{"compound": "PbMnTi", "space_group": "P6₃/mmc", "method": "vdW-DF", "remark": "doubtful: it includes the strain energy of another functional's geometry", "formation energy [eV per atom]": 0.2}